1. reaction Si2H6* → 2 SiH3* on Ni-terminated δ-Ni2Si(100) (axes b < a < c) precovered with 13.4 Si per nm², surface cell area 1.05 nm²: harmonic transition-state theory on optB88-vdW//rev-vdW-DF2 (remark: the same calculation in rev-vdW-DF2 missed its lab check on clean surfaces' barriers; the surface itself rearranges) log10 of the reverse rate constant in s⁻¹ at 300 °C, per site at unit coverages -10.3
2. surface reaction between Al(CH3)3* and CoCl2* giving Al(CH3)3Cl* and CoCl* on cobalt (0001): harmonic transition-state theory on rev-vdW-DF2 (remark: this method missed its lab check on barriers; a bond is so stretched that an adsorbate may be little more than its pieces; only an estimate, as no saddle converged; a reactant or product has no intact minimum) log10 of the reverse rate constant in s⁻¹ at 300 °C, per site at unit coverages -2.8
3. reaction Zr(Cp)* + H* → Zr* + CpH* on Al-terminated D023-ZrAl3(110): harmonic transition-state theory on optB88-vdW//rev-vdW-DF2 (remark: the same calculation in rev-vdW-DF2 missed its lab check on barriers; only an estimate, as no saddle converged) log10 of the reverse rate constant in s⁻¹ at 300 °C, per site at unit coverages 2.2
4. reaction HCl* → Cl* + H* on Si-terminated PtSi(011) (axes b < a < c) precovered with 6.3 Cl per nm², surface cell area 1.58 nm²: harmonic transition-state theory on rev-vdW-DF2 (remark: this method missed its lab check on clean surfaces' barriers; the layer rearranges into a higher form than its reference, and a lower one may exist; the surface itself rearranges) log10 of the reverse rate constant in s⁻¹ at 300 °C, per site at unit coverages 6.9